* second transition state in the aqueous cleavage of the W-O bond of WO2(OH)-OWO2OH (a cluster model of WO3) by HO2⁻ (keeping its O-O bond), 3 further explicit waters, etchant at 1 mol/L, a path on which the metal first binds the new group; at this point: W-O breaks: ωB97M-V/SMD//B3LYP-D4 WBI of the W–O bond to the leaving group 0.03, intrinsic atomic orbital (IAO) charge on the W center 2.09 e, IAO-derived partial atomic charge on the O being displaced -0.83 e
* the second intermediate in the aqueous cleavage of the W-O bond of WO2(OH)-OWO2OH (a cluster model of WO3) by HBr, 3 further explicit waters, etchant at 1 mol/L, its parts already together, a path on which the metal first binds the new group; at this point: with the bond whole and a new group other than water on the metal: ωB97M-V/SMD//B3LYP-D4 WBI of the W–O bond to the leaving group 0.25, intrinsic atomic orbital (IAO) charge on the W center 1.92 e, IAO-derived partial atomic charge on the O being displaced -0.83 e, W–Br Wiberg index for the newly created bond 0.61